With r2SCAN, we obtain for Sr2PdGa7 (P-4m2) an unscreened Drude ħω_p of 4.94 eV, a lowest of the three principal unscreened plasma energies of 3.41 eV, an energy of the lowest-lying plasmon of 12.89 eV, a percentage of solar radiation absorbed by an opaque slab of 38 %, a visible light transmission (VLT) through a 10 nm film of 18 % and a hyperbolic bandwidth of 0.00 eV.
Calculations on Pt2Pd4La2Ge (I4/mmm) with r2SCAN yield an unscreened Drude ħω_p of 2.43 eV, a lowest of the three principal unscreened plasma energies of 2.11 eV, an energy of the lowest-lying plasmon of 10.80 eV, a percentage of solar radiation absorbed by an opaque slab of 46 %, a visible light transmission (VLT) through a 10 nm film of 29 % and a hyperbolic bandwidth of 0.00 eV.